According to PBE+U, Sr4VO6 [R-3c, rhombohedral] has a V/N of 15.1 Å³ per atom.
According to GGA-PBE, BiAlO3 [R3m, rhombohedral] (at p = 2.5 GPa) has a V/N of 11.3 Å³ per atom.
According to GGA-PBEsol, Cr3GaO [Pm-3m, cubic] (at p = 15 GPa) has a V/N of 10.3 Å³ per atom.
According to GGA-PBEsol, InScN2 [P3m1] (-1% biaxial strain in the (0001) plane) has a V/N of 14.7 Å³ per atom.